Simulation summary

Within PBEsol, GeSiO4 (space group Pc) (+1.5% uniaxial strain along [010]) is found to have a lattice parameter a of 5.029 Å, a cell length b of 7.166 Å, a c-axis lattice parameter of 5.142 Å, a mass density of 2.952 g/cm³, a mean distance to the closest neighbouring atom of 1.666 Å and a shortest bond length from O to its first coordination sphere of 1.619 Å.

As measured, unstrained KAuO2 (Pmmm) has a density of 7.06 g/cm³ (X-ray powder diffraction). Within PBE, KAuO2 (space group Cmcm, no. 63) (uniaxially strained by +2% along [001]) is found to have a lattice parameter a of 4.496 Å, a cell length b of 11.94 Å, a c-axis lattice parameter of 6.193 Å, a mass density of 5.357 g/cm³, a mean distance to the closest neighbouring atom of 2.205 Å and a shortest bond length from K to its first coordination sphere of 2.720 Å.

Nb2Si3C5 (space group R3m, no. 160) (under 4 GPa pressure) was studied in PBEsol, where its lattice parameter a equals 3.144 Å, its c-axis lattice parameter equals 40.36 Å, its mass density equals 4.759 g/cm³, its mean distance to the closest neighbouring atom equals 1.935 Å, its shortest bond length from Si to its first coordination sphere equals 1.884 Å and its maximum first-shell Si–neighbour separation r_max equals 1.913 Å.

Ge3Sn3N8 (space group Pm, no. 6) (uniaxially strained by +2% along [001]) was studied in PBE, where its lattice parameter a equals 8.474 Å, its cell length b equals 3.282 Å, its c-axis lattice parameter equals 8.710 Å, its mass density equals 5.439 g/cm³, its mean distance to the closest neighbouring atom equals 1.917 Å and its shortest bond length from N to its first coordination sphere equals 1.861 Å.